Computed values

formula; system; method; remark; E(separated products) − E(separated reactants) [eV]
a-SiO2 (4.1 OH/nm²); "reaction O-[C6H15Si]* + Hf(NMe2)4 → O-Hf(NMe2)3* + [C6H15Si]NMe2 (Hf(NMe2)4 = tetrakis(dimethylamido)hafnium) at a full inhibitor layer of butyl(dimethylamino)dimethylsilane (bound by SiMe2(nBu)(NMe2) + H* → SiC6H15* + C2H7N; 2.1 per nm²), surface cell area 1.45 nm²"; ωB97M-V//r2SCAN+rVV10; "not checked against measurements; one patch of a glass that a learned potential made; the separated products may be too high; the slab has a lower form"; 0.37